Simulation summary

Crystal	Method	Formation energy per atom [eV atom⁻¹]	lab value
B2 RhTi	optPBE-vdW	-0.73	RhTi (phase not stated): formation enthalpy -143 kJ/mol (calorimetry at 1400 K, high-temperature mixing calorimetry)